DFT results

With r²SCAN+rVV10, we obtain for Gd-doped polar orthorhombic ZrO₂ (Pca2₁) with Gd on 6.25% of cation sites and charge-compensating vacancies on 1.56% of O sites (film orientation (111), -2% biaxial strain, single quasi-random Zr₃₀Gd₂O₆₃ supercell, lowest unconstrained path located for switching 32 formula units) (remark: not checked against measurements; the polar phase is strongly distorted) a switching barrier of 18.0 meV per formula unit.
With LDA, we obtain for Cd-doped polar orthorhombic Hf₀.₅Zr₀.₅O₂ (Pca2₁) with Cd on 6.25% of cation sites and charge-compensating vacancies on 3.12% of O sites (no applied stress, one quasirandom Hf₁₅Zr₁₅Cd₂O₆₂ supercell, single-domain homogeneous reversal, Pbcm-mediated, O crossing from one side of the cation planes to the other) (remark: not checked against measurements) a switching barrier of 141.3 meV per formula unit, an energy of the reversed state relative to the start, with the dopants left in place of 1.3 meV per formula unit and a spontaneous polarization (half the charge switched along c) of 63.0 μC/cm².
Calculations on polar orthorhombic (Pca21) ZrO2 with Sc on 6.25% of the cation sites and Nb on 6.25% of the cation sites (stress-free, one quasi-random Zr28Sc2Nb2O64 cell, uniform polarization reversal with oxygen crossing the cation planes, through Pbcm) with LDA (remark: not checked against measurements) yield a switching barrier of 124.1 meV per formula unit, an energy of the reversed state relative to the start, with the dopants left in place of 0.6 meV per formula unit and a spontaneous polarization (half the charge switched along c) of 66.2 μC/cm².
With r2SCAN, we obtain for polar orthorhombic (Pca21) HfO₂ (coherent (nucleation-free) switching via the tetragonal phase, (011) film, +1% biaxial strain) (remark: not checked against measurements; the tetragonal structure is no minimum here, so the path may pass by others) a switching barrier of 87.0 meV per formula unit and a spontaneous polarization (half the charge switched along c) of 49.3 μC/cm².